{"compound": "Sr4SbAsBr2", "space_group": "I-4m2", "method": "SOGGA", "direction-averaged hole mass mh (harmonic mean) [m0]": 0.402, "Voigt–Reuss–Hill shear modulus [GPa]": 18.94, "aggregate Young's modulus Y (VRH) [GPa]": 46.89, "frequency of the highest optical mode at Γ in the computed cell [cm⁻¹]": 165.8, "ΔE_mix vs. I41/amd Sr2SbBr and I41/amd Sr2AsBr [meV per atom]": 7.710, "polycrystalline Poisson's ratio ν (Hill average)": 0.238}
{"compound": "orthorhombic Sr2MgBi2", "space_group": "Cmc21, No. 36", "system": "(100) surface plane, 4.9 Å thick film", "method": "DFT-HSE06", "calculated lowest direct bandgap [eV]": 0.826}
{"compound": "hexagonal BaRh2In", "space_group": "P63/mmc, No. 194", "system": "(10-10) surface plane, 8.0 Å thick film", "method": "r²SCAN+D3(BJ)-ATM", "electron work function [eV]": 2.97}
{"compound": "monoclinic SiSTe", "space_group": "P21/c, No. 14", "system": "isolated sheet, 2-layer-thick film", "method": "r²SCAN+D3(BJ)", "calculated lowest direct bandgap [eV]": 2.330}
{"compound": "tetragonal Fe2PdNi", "space_group": "I4/mmm, No. 139", "system": "(100) surface plane, 5.4 Å thick film", "method": "HSEsol", "remark": "doubtful: the cells may be in different spin or electronic states, so their differences needn't come from the stated change", "net magnetic moment μ [μB per atom]": 1.91}
{"compound": "RuCo2Ni", "space_group": "Pmm2", "method": "DFT-PBEsol", "lattice constant a [Å]": 2.514, "b-axis lattice constant [Å]": 4.050, "lattice parameter c [Å]": 4.399}
{"compound": "tetragonal Y3Pd12Ag", "space_group": "P4/mmm, No. 123", "system": "Ag_Y (q = 0) center (site 2 of 2), 32-atom host supercell, chemical potentials taken from the elemental phases", "method": "AM05", "remark": "doubtful: it includes the strain energy of another functional's geometry", "E_f [eV]": 3.57}
{"compound": "monoclinic Ca3RhSn3", "space_group": "C2/m, No. 12", "system": "(110) surface plane, 8.4 Å thick film", "method": "r²SCAN+rVV10", "electron work function [eV]": 2.56}
{"compound": "tetragonal SrAgAlGa5", "space_group": "P4mm, No. 99", "method": "HSE12s", "mean atomic volume [Å^3/atom]": 20.9}
{"compound": "monoclinic Pt3S4Te2", "space_group": "C2/m, No. 12", "method": "HSE06+D3(BJ)", "calculated E_gap (HOMO-LUMO) [eV]": 0.174}
{"compound": "PbTi2O5", "space_group": "Pmmn", "method": "SevenNet-l3i5 (machine-learned potential)", "Voigt–Reuss–Hill shear modulus [GPa]": 31.65, "aggregate Young's modulus Y (VRH) [GPa]": 80.12, "polycrystalline Poisson's ratio ν (Hill average)": 0.266, "polycrystalline longitudinal sound velocity [km s⁻¹]": 4.285, "vt (polycrystal) [km s⁻¹]": 2.420, "elastic Debye temperature θD [K]": 327.1}
{"compound": "orthorhombic MgLa2", "space_group": "Cmcm, No. 63", "method": "vdW-DF", "remark": "doubtful: it includes the strain energy of another functional's geometry", "ΔHf [eV/atom]": -0.06}